ωB97X-D3(BJ) gives gaseous TaF5(SMe2)⁻ (doublet, anion of: (dimethyl sulfide)pentafluorotantalum) a maximum bond angle θ(F-Ta-S) of 178 deg.